Calculations on InGaPSb (space group R3m, no. 160) (-1.5% (0001) biaxial strain) with GGA-PBEsol yield a lowest optical phonon frequency at Γ (imaginary shown as negative) of 46.60 cm⁻¹. Calculations on a free-standing 2D crystal of ordered SnS₁.₂₅Se₀.₇₅ with MS2 (remark: doubtful) yield an ionisation energy of 6.31 eV.